Simulation summary

Compound, Symmetry, System, Functional, Remark, Result
cubic indium oxide, -, "substitutional Au on the In site (AuIn), charge +1, spin 1/2, on the In site with 6 O at a mean 2.18 Å, about Ci symmetry, nucleus: O with 3 In at 2.13 to 2.20 Å and 1 Au at 2.27 Å, 2.27 Å from the atom with the most spin, mean of 2 alike", HSE06, this charge is never the stable one, isotropic ¹⁷O hyperfine constant A_iso -81.7 MHz; uniaxial hyperfine constant b of the oxygen-17 nucleus (A∥ = a + 2b) -39.5 MHz; C_Q(¹⁷O) -3.34 MHz; quadrupole asymmetry parameter 0.58; atomic spin population (Voronoi partitioning) 0.244 electrons; N_s↑ − N_s↓ in the atom's PAW sphere 0.011 electrons
hexagonal gallium nitride, -, "Be-Sn pair (BeGa–SnGa), lowest formation energy configuration for each q", HSE06, not checked against measurements, "minimum principal component of the elastic dipole tensor for q = 0 (positive = expansive) -1.9 eV; second-largest principal component of the elastic dipole tensor for charge state 0 (positive if the defect expands the lattice) -1.5 eV; highest principal component of the elastic dipole tensor, P_max (charge state 0, positive for expansion of the host) -1.0 eV"
amorphous In-Zn oxide (In:Zn = 5:1), -, "In atom (with a share of the trapped electrons; neighbours O at 2.16, 2.16, 2.19 and 2.33 Å; nearest metal In at 2.93 Å; 1.87 Å from the defect) at an O vacancy (charge 0; the missing O was bonded to 3 In; nearest metals In at 1.5 Å, In at 1.9 Å, In at 2.7 Å, In at 2.8 Å and Zn at 2.9 Å)", LAK on r²SCAN geometries, "such values missed their lab check, which had only other elements; a learned potential made the glass", ¹¹⁵In quadrupolar coupling constant C_Q -195 MHz; η (EFG) 0.58
amorphous InGaZnO₄ with a surface OH density of 6.9 nm⁻², -, "In atom (in ClHInO; bonded to O and Cl, and to 3 O of the surface) of the adsorbed product of the step O-InCl2* + H2O → O-InCl(OH)* + HCl (earlier: InCl3 monomer binds at O-H and loses Cl as HCl), surface coverage 0.86 nm⁻²", HSE06 ΔSCF on r²SCAN+rVV10 geometries, "its lab check passed, but had no case like this; one small patch, and a learned potential made the glass; the surface is metastable, as it has a lower form; the product may have lower forms", In 3d5/2 binding energy shift relative to the substrate peak 0.94 eV
hexagonal lanthanum oxide, P3̄m1, "substitutional Co on the La site (CoLa), charge 0, spin 2, about Cs symmetry, nucleus: La with 7 O at 2.36 to 2.73 Å, 3.96 Å from the atom with the most spin, mean of 2 alike", DD-PBE0 on HSE06 geometries, -, atomic spin population (Voronoi partitioning) 0.005 electrons
gas-phase ion-pair formation e⁻ + LaCl2(OEt) → LaCl2⁺ + OEt⁻ + e⁻, -, -, r²SCAN-D4//ωB97X-D3(BJ), not checked against measurements, "E_th (thermochemical, 0 K) 9.16 eV"
a-In-Zn-O (cation ratio In:Zn = 2:1), -, "Zn atom (bonded to 5 O; to 4 O without the defect; 2.69 Å from the defect) at interstitial H (charge -1; as a hydroxyl; nearest metals Zn at 2.4 Å, Zn at 2.7 Å, Zn at 2.7 Å, In at 2.8 Å and In at 2.9 Å)", r²SCAN, "such values missed their lab check; a learned potential made the glass; it may ionize in a larger cell; metals trap two of the electrons, and in HSE06 such forms are almost never as stable as charge +1; includes a lasting rearrangement of the glass", ⁶⁷Zn NMR quadrupolar coupling parameter C_Q 9.0 MHz; η (EFG) 0.55
gaseous CuH(hfac), -, name: (hexafluoroacetylacetonato)hydridocopper, binary-encounter-Bethe (BEB) theory on G0W0 levels//ωB97X-D3(BJ), not checked against measurements, peak electron-impact TICS 21.1 Å²; electron energy at the peak of the ionisation cross section 112 eV
"aqueous cleavage of the Si-Ge bond of SiH2-Ge on an edge of a ten-atom cage cut from silicon and capped with H, as on a (100) face, with Si elsewhere (a cluster model of SiGe) by HF", -, "3 added explicit waters, c(etchant) = 1 mol/L, associative path instead of the lowest path located", ωB97M-V/C-PCM//B3LYP-D4, this method missed its lab check; ωB97M-V's barriers for Ge and SiGe are far above those from measured etch rates, Δ‡G at 25 °C (greatest increase from the reactants or any preceding local minimum) 107.4 kJ/mol
Ni(tmeda)Cl adsorbed on Al-terminated NiAl(100), -, tmeda: tetramethylethylenediamine, rev-vdW-DF2, -, d(C–C) in the adsorbate 1.52 angstrom; intra-adsorbate Ni–Cl bond length 2.47 angstrom
CO adsorbates on θ-CuAl₂(101) with Al/Cu termination, -, in-plane cell area 1.41 nm², optB88-vdW//rev-vdW-DF2, not checked against measurements; the surface itself rearranges; at best metastable in rev-vdW-DF2, "E_ads per adsorbate at 14.9 nm⁻² (average, negative = bound) -0.60 eV"
reaction Sc(CH3C(O)CHC(CH2)O)(acac)2* → Sc(acac)2* + CH3C(O)CHC(CH2)O* on Sc/Si-terminated ScSi(010) (axes c < a < b), -, acac: acetylacetonate, harmonic transition-state theory on RPBE//rev-vdW-DF2, the saddle has no imaginary mode on a rigid slab, "log10 of the forward rate constant in s⁻¹ at 200 °C 6.3; log10 of the forward rate constant in s⁻¹ at 300 °C 7.4; log10 of the forward rate constant in s⁻¹ at 400 °C 8.2; log10 of the reverse rate constant in s⁻¹ at 300 °C, per site at unit coverages -0.8"
4H-silicon carbide, -, "Al-C pair (Al_Si–Cᵢ), 4H polytype, charge +3, Cs symmetry, local vibrational mode: the 5th highest of 7 found about its light atoms, in a phonon gap", r²SCAN, further local modes may be missing, "mode KE fraction on one C (2.12 Å from defect Al) 0.41; proportion of the vibrational mode's kinetic energy localised on the carbon of the defect 0.20; proportion of the vibrational mode's kinetic energy localised on one carbon atom 1.35 Å from the defect's carbon 0.11; proportion of the vibrational mode's kinetic energy localised on the aluminum of the defect 0.06; squared amplitude of the normalised mass-weighted eigenvector on a C atom 1.87 Å from the defect Al, larger of 2 such values 0.03; fraction of the mode's kinetic energy on a C atom 1.87 Å from the defect's Al atom (smaller fraction of 2 such atoms) 0.03"
one Nb adatom at the triangular-microfaceted B step of the Al(111) surface, -, -, PBEsol, "the same calculation in r2SCAN+rVV10 missed its lab check on barriers; the adatom is metastable, as it's lower once it enters or rearranges the surface; it may sink or react before it hops; the adatom is partly embedded, or the surface buckles under it", edge-diffusion activation barrier at the lower step edge (hop mechanism) 0.246 eV
near-interface Ge dangling bond with two Si and one Ge back-bonds at SiO₂ on strain-relaxed Si₀.₂₅Ge₀.₇₅(001), -, "0.9 Å into the Si0.25Ge0.75 from interface 1, total charge +1, reaction: Ge-H → bare Ge + H in a nearby bond", r²SCAN, one path at one site in one model; an end point may not be fully relaxed; the products have a lower arrangement; the same calculation in HSE06 missed its lab check, E_FS relative to neutral passivated site + hole at Si₀.₂₅Ge₀.₇₅ VBM 2.30 eV
a-Ga-Zn-O (cation ratio Ga:Zn = 1:2), -, "O atom (bonded to 3 Ga; 2.82 Å from the defect) at an O vacancy holding one H (charge +1; as H on metal; the missing O was bonded to 2 Ga and 1 Zn; nearest metals Ga at 2.1 Å, Zn at 2.3 Å, Ga at 2.4 Å, Ga at 3.0 Å and Zn at 3.2 Å)", r²SCAN, such values missed their lab check; a learned potential made the glass; includes a lasting rearrangement of the glass, electric quadrupole coupling constant C_Q of the O-17 nucleus 6.21 MHz; η (EFG) 0.84
SiCl₃N(CH₃)₂_ads → SiCl₂N(CH₃)₂_ads + Cl_ads on silicon-terminated Mo₅Si₃(110), -, -, harmonic transition-state theory on rev-vdW-DF2, this method missed its lab check on barriers; the saddle is mainly another motion than the bond's breaking, "log10 of the forward rate constant in s⁻¹ at 200 °C 7.0; log10 of the forward rate constant in s⁻¹ at 300 °C 7.8; log10 of the forward rate constant in s⁻¹ at 400 °C 8.4; log10 of the reverse rate constant in s⁻¹ at 300 °C, per site at unit coverages -4.7; log10 of the reactive sticking coefficient at 300 °C -5.0"
amorphous SiO₂ with a surface concentration of 1.4 free –OH sites/nm², -, "etch step (*O)3Si(OH) + HF(g) + H2O(g) → (*O)2SiF(OH) + *OH + H2O(g) (HF breaking the Si-O back bond, with H2O as the proton's relay), at the silicon atom originally bound to oxygen at 1.62, 1.63, 1.65 and 1.66 Å, with the 1.66 Å bond being cleaved, 1.45 nm² slab model", HSE06-D3(BJ)//r²SCAN+rVV10, "r2SCAN+rVV10 missed its lab check on barriers; one patch of a glass that a learned potential made; one site of one small amorphous model; other bonds change too; the surface is metastable, as it has a lower form", "overall barrier height (greatest energy of any state above any preceding one, desorption steps included) 0.72 eV"
a-Ga-Zn-O (cation ratio Ga:Zn = 5:1), -, "Zn atom (bonded to 5 O; to 4 O without the defect; 3.56 Å from the defect) at an O vacancy holding one H (charge +1; as H on metal; the missing O was bonded to 3 Ga; nearest metals Ga at 1.6 Å, Ga at 1.9 Å, Ga at 2.3 Å, Ga at 3.2 Å and Ga at 3.6 Å)", r²SCAN, such values missed their lab check; a learned potential made the glass; includes a lasting rearrangement of the glass, ⁶⁷Zn NMR quadrupolar coupling parameter C_Q 10.1 MHz; η (EFG) 0.49
an antiparallel bilayer of GeI2 in AbC AcB stacking, -, "sites lettered from the bottom, anions in capitals", rev-vdW-DF2, not checked against measurements; sensitive to the choice of valence shells, interlayer separation measured between the facing planes of atoms 3.377 angstrom
second intermediate in the aqueous cleavage of the Si-N bond of Si(OH)F2-NHSiH3 (a cluster model of silicon nitride) by HF2⁻ with NH4⁺, -, "3 further explicit waters, etchant at 1 mol/L, its parts already together, associative path; at this point: adduct", B3LYP-D4/C-PCM, -, Si–N distance to the leaving group 1.955 angstrom
the transition state of the gas-phase oxidative addition Ni(CO)3 + HF → NiHF(CO)3, -, singlet path, ωB97X-D3(BJ), -, magnitude of the imaginary vibrational frequency 726 cm^-1; Hirshfeld group charge Q of the atoms originating from the first reactant 0.29 e
a-In-Ga-O (cation ratio In:Ga = 3:1), -, "H atom (neighbours In at 1.84 Å (which has 4 O), In at 1.93 Å (5 O); nearest O at 2.56 and 2.65 Å; H at 2.06 Å) at an O vacancy holding two H (charge 0; as two H on metals; the missing O was bonded to 4 In; nearest metals In at 2.2 Å, In at 2.2 Å, In at 2.2 Å, In at 2.4 Å and In at 3.7 Å)", r²SCAN, "such values missed their lab check, which had only other elements; a learned potential made the glass", C_Q(²H) 0.066 MHz; η (EFG) 0.14
Ni(C₆H₅N₃)₂(H₂O)₄²⁺ (aq), -, "octahedral, triplet, ligand bound by 2 ring N, protonated at ring N ×2; ligand, in any protonation state: benzotriazole", B3LYP-D4/C-PCM with no outer waters, -, highest ν_harm 3820 cm^-1